Simulation summary

crystal; system; functional; remark; result
the aqueous conversion of [MoO2(C2H2O4)(C2O4)(OH)]⁻ (distorted octahedral, singlet, ligand bound by 3 carboxyl O, protonated at carboxyl O ×2) to [MoO2(C2HO4)(C2O4)]⁻ (octahedral, singlet, ligand bound by 4 carboxyl O, protonated at carboxyl O); "balanced by liquid water; ligand, in any protonation state: oxalate"; LC-ωPBE-D3(BJ)/SMD//B3LYP-D4 with no outer waters; not checked against measurements; standard-state Gibbs free energy change (25 °C) -19.9 kJ mol⁻¹
CuAu-ordered GaAlAs₂; Sb dopant on an As site, ordered alloy; DFT-r2SCAN; -; Bader charge of the Sb atom in charge state 0 -1.18 e
bare TiN(100) surface; etch step SF6(g) → 2 F (each on 1 Ti) + SF4 (on 1 Ti), where the SF4 is held only through its F, with no bond from its S to the surface (SF6 breaking its S-F bond), cell area 1.16 nm²; r2SCAN+rVV10; -; zero-point energy correction to the reaction energy, from separated reactants to product -0.14 eV
substitutional Al on an In site with added H near the amorphous HfO₂/amorphous In₂O₃ interface; 6.7 Å deep in a-In₂O₃, measured from interface 1; DFT-r2SCAN; "one site in one model; this method missed its lab check"; "O–H separation at charge state +1 1.023 angstrom; harmonic wavenumber of the O-H stretching vibration for charge state +1 2473 cm-1; harmonic O-D stretch wavenumber at charge state +1 1800 cm-1"
InGaZnO₄ in the amorphous state; In atom (bonded to 5 O at 2.11 to 2.28 Å), quenched structure 8, no defects; LAK on r2SCAN geometries; "such values missed their lab check, which had only other elements; a learned potential made the glass"; indium-115 quadrupolar coupling C_Q 230 MHz
SiCl₃CH₃* → SiCl₂CH₃* + Cl* on Ru/Si-terminated RuSi(110) with the CsCl structure; -; rev-vdW-DF2; not checked against measurements; surface reaction energy ΔE, each adsorbate in its own cell -0.83 eV
amorphous Al2O3 with 7.2 F per nm²; "surface Al atom (bonded to F and 3 O, and to 2 F of the adsorbate; 3.4 Å below the adsorbate-free surface's top heavy atom) beside intact adsorbed WF6, coverage 0.90 per nm²"; PBEsol ΔSCF on r2SCAN+rVV10 geometries; "its lab check passed, but had no case like this; one small patch, and a learned potential made the glass; the surface is metastable, as it has a lower form; its calibration, in a metal, may not carry over; a bond of the surface opens"; Al 2p3/2 BE (vs. E_vac of the adsorbate-free surface, one-point calibration to experiment) 81.20 eV
adsorbed cyclo[CH₂CH₂CH₂CH₂CH₂CH₂] on the Si-terminated tetragonal MoSi₂(112) surface; -; RPBE//rev-vdW-DF2; the same calculation in rev-vdW-DF2 missed its lab check; "chemisorption or physisorption energy (negative if bound) 0.24 eV; formation energy referenced to gas-phase CH₄ and H₂ 4.95 eV"